Computed values

## hydrogen-passivated Ge(100)-2×1 surface with one hydrogen atom on each dimer atom, etch step (*Ge)2(*GeH)Ge(OCH3) + HCl(g) → (*Ge)2GeCl(OCH3) + *GeH2 (HCl breaking the Ge-Ge dimer bond), 1.28 nm² supercell
r²SCAN+rVV10 results
Ge-Cl distance at the transition state (a bond that the reaction forms): 3.17 Å
Ge-H distance at the transition state (a bond that the reaction forms): 1.76 Å
scissile Cl–H bond length in the transition structure: 1.83 Å
TS bond distance of the Ge–Ge bond cleaved in the reaction: 3.14 Å
TS imag. freq. (lower limit): 715 1/cm